When AuCuNiSn (Pmn21) is calculated with DFT-PBE, the a-axis lattice constant is 4.438 Å, the lattice constant b is 4.749 Å, the unit cell dimension c is 5.905 Å, the density is 11.69 g/cm³, the mean nearest-neighbour distance is 2.698 Å and the smallest first-neighbour distance of gold is 2.711 Å.
We ran DFT-PBEsol on Hf6FeGa2 (P-62m) and found that its a-axis lattice constant is 7.666 Å, its unit cell dimension c is 3.272 Å, its density is 12.63 g/cm³ and its mean nearest-neighbour distance is 2.709 Å.